DFT results

Task: estimate the HSE06 result for Gd₃FeO₆ (space group Cmc2₁).
Answer: calculated minimum direct band gap 4.49 eV and calculated energy gap including spin-orbit interaction 4.34 eV

Q: What does r2SCAN+U give for MgCo₂O₄ (space group Fd-3m)?
A: The four-phonon contribution to the total scattering rate of heat-carrying phonons at 300 K (BTE, r2SCAN+U) is 1.9 % and the gain in phonon thermal conductivity at 300 K with a single isotope per element (r2SCAN with a Hubbard U) is 1.28 %.

Q: What does r2SCAN give for Zr₄Ag₂O (space group Fd-3m)?
A: The net magnetization is 0.2 Bohr magnetons per atom.

Q: What does r2SCAN give for Pt₅Ag (space group P-3m1)?
A: The mass per unit volume is 19.29 g/cm³, the ΔE vs. competing phases is 20 meV/atom, the cohesive energy per atom is 5.22 eV/atom and the DOS at the Fermi level is 1.31 per eV per atom.

Q: What does r2SCAN give for the (102) surface of LaYMn4Si4 (space group P4/mmm)?
A: The E_vac − EF is 3.6 eV.

Q: What does phonons alone in r2SCAN, at 300 K give for Ag3O (space group P-31m)?
A: The r2SCAN electron mean free path at 300 K, including any spin-orbit correction is 13.0 nm and the phonon-limited electrical resistivity at 300 K is 56.23 uOhm cm.

Q: What does r2SCAN, from the optical spectrum give for HfMoAl (space group Cmcm)?
A: The ħω_p (Drude) is 3.32 eV.

Q: What does derived from AMSET without the carriers' screening of phonons (r2SCAN's bands fitted to HSE06's, with spin-orbit coupling), and from the phonons' Boltzmann equation (r2SCAN) give for ZnAlAsS (space group R3m)?
A: The figure of merit zT at 900 K and optimal electron doping, with κl scaled from its 300 K value is 0.174.

Task: estimate the r2SCAN+rVV10 result for Y₂O₂Se (space group P-3m1).
Answer: calculated energy gap 2.5 eV

Task: estimate the harmonic phonons in HSE06 (as a correction to r2SCAN's) result for ilmenite-type ZnTiO₃ (space group R-3).
Answer: first moment of the normalized HSE06 phonon DOS 364 cm^-1, harmonic ZPVE at the HSE06 level 67.7 meV/atom, phonon ω_min over cell-doubling q (HSE06, < 0 if imaginary) 83 cm^-1, maximum phonon frequency (HSE06) 781 cm^-1, one-dimensional root-mean-square displacement of titanium at 0 K (HSE06) 0.0387 Å and average force constant of titanium (HSE06) 384 N/m

Q: What does AMSET without the carriers' screening of phonons (r2SCAN's bands fitted to HSE06's, with spin-orbit coupling) give for SbSe₂ (space group Cmc2₁)?
A: The electron mobility at 600 K (AMSET) is 40 cm²/Vs, the peak n-type thermoelectric power factor S²σ at 600 K from AMSET is 22.8 μW/(cm K²), the thermoelectric power from AMSET for 10¹⁹ electrons/cm³ at 600 K is -372 μV/K, the zT_max (n-type, 600 K, assumed κ_lat) is 0.77, the AMSET-calculated n-type mobility at 600 K along the axis with the second-highest mobility is 30 cm²/Vs and the polar optical phonon scattering rate of electrons in the pure crystal at 600 K is 133.1 per ps.

Task: estimate the Boltzmann equation in PET-MAD, on a structure that the potential relaxed and DFT didn't result for Ga₂O₃ (space group C2/m) (temperature: 300).
Answer: MLIP-BTE ⟨κ_lat⟩ at 300 K 16.89 W/(m K), maximum directional lattice thermal conductivity κ_lat at T = 300 K (BTE with MLIP force constants) 21.08 W/(m K), lowest directional lattice thermal conductivity at 300 K from the Boltzmann transport equation with a machine-learning interatomic potential 12.31 W/(m K), ratio of largest to smallest principal lattice thermal conductivity at 300 K from the phonon Boltzmann equation with a machine-learnt potential 1.71, direction-averaged LTC in the isotopically pure limit at 300 K (MLP-based phonon BTE) 17.06 W/(m K) and average fractional linewidth Γ/ω at T = 300 K from the phonon BTE with an ML potential 1.38 %
Experiment gives Ga2O3 (β, C2/m) a thermal conductivity of 0.2 W/(cm K), or 20 W/(m K).

Q: What does perturbation theory (r2SCAN) give for Cd₂ZnSe₃ (space group Cc)?
A: The electronic relative permittivity εel provided to AMSET is 6.5.

Q: What does Boltzmann equation in r2SCAN, with Ga's mass set to 27 give for langasite-type Sr₃Ga₃TaSi₂O₁₄ (temperature: 300, mass of: Ga, mass: 27.0)?
A: The orientation-averaged phonon thermal conductivity at 300 K from the Boltzmann transport equation using r²SCAN and a modified mass for one element is 1.85 W/(m K), the largest eigenvalue of κ_lat (r2SCAN, phonon BTE, T = 300 K, one element's mass altered) is 2.34 W/(m K), the lattice thermal conductivity along the least conductive direction at 300 K (BTE, r2SCAN, one element's atomic mass modified) is 1.61 W/(m K), the lattice thermal conductivity anisotropy κ_max/κ_min at 300 K with one element's mass changed (BTE, r2SCAN) is 1.46, the r2SCAN BTE isotope-pure κph at T = 300 K, averaged over directions, with one element assigned a different mass is 1.87 W/(m K) and the mean phonon Γ/ω at 300 K (r2SCAN BTE, atomic mass of one species altered) is 2.83 %.

Q: What does Meep, on r2SCAN+D4 give for Sb8Te3 (space group R-3m)?
A: The wire grid polarizer contrast ratio at 248 nm is 14.7 dB and the transmission of the wire grid at 248 nm is 41 %.

Task: estimate the r2SCAN result for sulvanite-type Cu₃TaTe₄.
Answer: shear modulus μ 23 GPa and E 57 GPa